compound; space group; theory; remark; result
Zr4Zn2N; Fd-3m; r2SCAN, for the best-conducting or the mean polarisation; above a zero of ε1 at 0.65 eV that is too damped to count; energy of the lowest plasmon for the best-conducting or the mean polarisation 15.54 eV
Cd5TeS4; I-4m2; r2SCAN+rVV10; -; "shear modulus 15 GPa; Young's modulus 41 GPa"